periclase (magnesium oxide), Li incorporated on the Mg sublattice next to Li incorporated on the Mg sublattice (LiMg–LiMg), charge -1, spin 1/2, about C2v symmetry, nucleus: Mg with 6 O at 2.07 to 2.13 Å, 2.13 Å from the atom with the most spin, mean of 2 alike by DD-PBE0 on HSE06 geometries (remark: HSE06, which gave the structure, may spread the hole too far; the isotropic part lacks core polarization) => A_iso(²⁵Mg) 2.07 MHz, axial component b of the ²⁵Mg hyperfine tensor (A_∥ = A_iso + 2b) -0.26 MHz